Calculated properties

CaPt2Si2 (P4/nmm)
functional: r2SCAN
density of electronic states at εF: 0.41 per eV per atom